Calculations on BrInTe (P2₁/c, no. 14) with DFT (PBE) yield a mass per unit volume of 4.39 g/cm3, an E_hull (compound itself excluded from the hull) of -33 meV/atom and a cohesive energy of the solid of 2.62 eV atom⁻¹.